DFT results

HSE06 hybrid DFT gives Pr$_{2}$Ti$_{2}$O$_{5}$S$_{2}$ in #139 a formation energy of -3.03 eV/atom.
r2SCAN+rVV10 gives the (111) surface plane of AcIn in #221 a work function of 3.35 eV.
r2SCAN meta-GGA gives the lithiated spinel lithium cobalt dioxide (210) surface (NM calculation) a surface energy of 2.09 J/m2.
r2SCAN meta-GGA gives Li$_{2}$PtAs in #216 a density of 8.62 g/cm³, an energy above competing phases of 55 meV/atom, a cohesive energy of 3.63 eV/atom and a states at Fermi level of 0.33 per eV per atom.
r2SCAN meta-GGA gives LaTeBr in #62 a formation energy of -2.06 eV/atom.
r2SCAN meta-GGA gives CaPb$_{2}$I$_{6}$ in #166 an electronic permittivity by r2SCAN of 4.94.
Quantum ESPRESSO (PBE, charged gate) predicts that 3% compressively strained CN/Ge$_{1}$Si$_{1}$Ge$_{2}$Si$_{1}$/F with a sheet electron concentration n$_{s}$ = 8.3×10¹² cm⁻² has a Stark shift of the gap of -58 meV, a gate voltage of -2.79 V and a capacitance-equivalent thickness of 1.81 nm.
HSE (32% exact exchange) defect energies with charge neutrality gives AlGaN:Si (Al content 89.5%, Si concentration 10^17.5 cm⁻³, T$_{growth}$ = 1300 °C, Δμ(N) = −1 eV) a log10 of the free electrons per cm³ of 17.02, a log10 of the fixed negative charges per cm³ of 17.03 and a supersaturation of the donor of -0.102 eV.
r2SCAN meta-GGA gives Ta$_{2}$Os in #139 a density of 18.41 g/cm³, an energy above competing phases of 24 meV/atom, a cohesive energy of 8.36 eV/atom and a states at Fermi level of 0.58 per eV per atom.
r2SCAN meta-GGA gives RbBeBO3 in P-6 a volume of 13.9 Å³/atom.
r2SCAN meta-GGA gives CsRbZnO$_{2}$ in #46 a net magnetic moment of 0.00 μB/atom.
r2SCAN meta-GGA predicts that CePdSi$_{3}$ in #107 has a largest atomic moment of 0.91 μB, a magnetisation of 0.12 T, a size of the spin polarisation at Fermi level of 42 % and a lead of parallel spins over the best other order of 32 meV per magnetic atom.
r2SCAN meta-GGA gives Pd$_{6}$InPo$_{2}$ in #99 a net magnetic moment of 0.00 μB/atom.
r2SCAN+rVV10 gives the (010) surface plane of KYb$_{3}$Si$_{5}$ in #63 a surface energy of 0.17 J/m2.
r2SCAN meta-GGA gives CaCu$_{5}$Sb in #11 a density of 6.99 g/cm³, an energy above competing phases of 95 meV/atom, a cohesive energy of 3.69 eV/atom and a states at Fermi level of 0.22 per eV per atom.
r2SCAN meta-GGA gives Mo$_{3}$Ge$_{4}$Si$_{2}$ in #139 a volume of 14.5 Å³/atom.
r2SCAN meta-GGA gives Ca2SnS4 in Cmmm a formation energy of -1.60 eV/atom.
r2SCAN meta-GGA gives Pt$_{5}$Si$_{2}$ in #15 a calculated band gap of 0.00 eV.
r2SCAN+rVV10 gives BaAgBi in #194 a density of 7.69 g/cm³, an energy above competing phases of -53 meV/atom, a cohesive energy of 3.44 eV/atom and a states at Fermi level of 0.00 per eV per atom.
Our DFT code (r2SCAN) gives beryllium-doped c-BN with a doping level of 10^18.4/cm³, grown in a hydrogen ambient at 10^0 bar (T$_{growth}$ = 1700 °C, anion share = 1) (remark: hydrogen from H2 or its compound with the anion, whichever gives it the lower chemical potential; an upper limit) a log10 of the compensating charge per cm³ of 12.
effective-mass theory with HSE06 parameters and dopant level predicts that +0.3%-strained GaAs with germanium doping of 2×10¹³ cm⁻³ has a binding energy of 29.2 meV and a rms radius of 3.41 nm.
band alignment in G0W0 (on r2SCAN's bands) predicts that the (100) surface plane of ZnBeTe$_{2}$ in #26 has an ionisation energy by G0W0 of 6.08 eV and an electron affinity by G0W0 at the most stable face of 3.22 eV.
r2SCAN meta-GGA gives Nb$_{5}$B$_{8}$O$_{2}$ in #164 a net magnetic moment of 0.00 μB/atom.
HSE06+D3 gives ordered Ga$_{0.25}$Al$_{0.75}$As in #156 a calculated band gap of 2.06 eV. In the lab, Ga0.25Al0.75As (alloy, F-43m) shows a band gap of 2.0 eV (300 K, indirect, Schottky barrier photoresponse).
G0W0 from r2SCAN gives Ca2SnSe3 in Imm2 (start: r²SCAN) a least direct gap by G0W0 from r2SCAN of 2.08 eV and an excess of the least direct gap over the band gap by G0W0 from r2SCAN of 0.04 eV.
DFT (PBE) predicts that the (001) surface plane of BaMgGe in #129 has a work function of 1.73 eV.
DD-RSH-CAM with spin-orbit coupling predicts that KSnBr$_{3}$ in #148 has a calculated excess of the least direct gap over the band gap by DD-RSH-CAM of 0.08 eV.
r2SCAN+rVV10 gives BaAuSi in #194 a net magnetic moment of 0.00 μB/atom.
the study of doping limits (r2SCAN, against HSE06's band edges) predicts that LaMg3P3 in P63/mmc has a p-type doping limit above the valence-band top of 0.86 eV and a n-type doping limit below the conduction-band bottom of -0.69 eV.
r2SCAN+rVV10 gives Sr3BiN in Pm-3m a formation energy of -1.11 eV/atom.
r2SCAN+rVV10 predicts that CsS$_{3}$ in #2 has a formation energy of -0.69 eV/atom.
r2SCAN meta-GGA predicts that NdMg in #221 has a density of 4.74 g/cm³, an energy above competing phases of -19 meV/atom and a states at Fermi level of 1.08 per eV per atom.